Ru_2 adsorbed on C54-phase TiSi2(001), clean surface, best structure found, including reacted configurations / r2SCAN+rVV10 (remark: it reacts with the surface, and a lower structure may well be missing; the thin slab distorts; the surface is metastable, as it has a lower form) / Bader charge transfer from the cluster to the support (positive when the cluster loses electrons) -2.64 e / cluster–support adhesion energy, E_adh (gas-phase cluster fixed in the adsorbed geometry as reference, positive for binding) 14.35 eV
Ir_3 adsorbed on TMS-functionalized α-cristobalite SiO2(101) (2.4 O-TMS and 2.4 OH groups per nm²), lowest in energy among the flat-lying isomers / r2SCAN+rVV10 (remark: may include a change of the surface itself; an atom lies within the surface; the flat form isn't level) / Bader charge transfer from the cluster to the support (positive when the cluster loses electrons) 0.01 e